First-principles data

compound; case; functional; remark; energy relative to the wurtzite phase [meV per formula unit]
zinc blende Al0.67Sc0.33N with Ti on 4.17% of the cation sites and C on 4.17% of the anion sites; stress-free, one quasi-random Al30Sc16Ti2C2N46 cell; LDA; not checked against measurements; 120.3
layered hexagonal (held flat) GaN with Mg on 16.7% of the cation sites and Si on 16.7% of the cation sites; stress-free, one quasi-random Ga32Mg8Si8N48 cell; r²SCAN; not checked against measurements; 433.0
rs-GaN with 8.33 cation% Zn and 8.33 cation% Ti; fully relaxed, single Ga40Zn4Ti4N48 SQS; r²SCAN+rVV10; this method missed its lab check; 715.4
rs-AlN with 8.33 cation% Ca and 8.33 cation% Zr; fully relaxed, single Al40Ca4Zr4N48 SQS; r²SCAN+rVV10; this method missed its lab check; 282.6
rs-Al0.75Sc0.25N doped with 6.25 cat.% Zn and compensated by V_N on 2.08% of the N sites; fully relaxed, single Al33Sc12Zn3N47 SQS; r²SCAN; the same calculation in r2SCAN+rVV10 missed its lab check; 194.1
Dy-substituted AlN in the layered hexagonal phase, kept flat, with Dy at 4.17% cation-site occupancy; fully relaxed, single Al46Dy2N48 SQS; PBEsol; not checked against measurements; 187.9
Er-substituted AlN in the layered hexagonal phase, kept flat, with Er at 8.33% cation-site occupancy; fully relaxed, single Al44Er4N48 SQS; HSE06 on r²SCAN+rVV10 geometries; not checked against measurements; 212.0
In-doped rocksalt Al0.83Sc0.17N with 8.33% of the cation sites substituted; fully relaxed, single Al36Sc8In4N48 SQS; PBEsol; the same calculation in r2SCAN+rVV10 missed its lab check; 192.8
Er-substituted AlN in the layered hexagonal phase, kept flat, with Er at 33.3% cation-site occupancy; fully relaxed, single Al32Er16N48 SQS; r²SCAN+rVV10; not checked against measurements; 202.1
Dy-substituted GaN in the layered hexagonal phase, kept flat, with Dy at 8.33% cation-site occupancy; fully relaxed, single Ga44Dy4N48 SQS; LDA; not checked against measurements; 410.1
AlN in the flat-layer P6_3/mmc-type hexagonal structure (planarity imposed), with Ca on 25% and Si on 25% of cation sites; fully relaxed, single Al24Ca12Si12N48 SQS; LDA; not checked against measurements; 268.7
In-doped rocksalt Ga0.75Sc0.25N with 12.5% of the cation sites substituted; fully relaxed, single Ga30Sc12In6N48 SQS; PBEsol; the same calculation in r2SCAN+rVV10 missed its lab check; 421.8
In-doped rocksalt Ga0.75Sc0.25N with 2.08% of the cation sites substituted; fully relaxed, single Ga35Sc12InN48 SQS; LDA; the same calculation in r2SCAN+rVV10 missed its lab check; 441.4
rock salt AlN with Yb on 33.3% of the cation sites; stress-free, one quasi-random Al32Yb16N48 cell; PBEsol; the same calculation in r2SCAN+rVV10 missed its lab check; 189.4
Sc-doped rocksalt AlN with 12.5% of the cation sites substituted; fully relaxed, single Al42Sc6N48 SQS; r²SCAN; the same calculation in r2SCAN+rVV10 missed its lab check; 271.3
Gd-substituted Al0.75Sc0.25N in the zinc blende structure, with a Gd cation site fraction of 16.7%; fully relaxed, single Al28Sc12Gd8N48 SQS; PBEsol; not checked against measurements; 109.0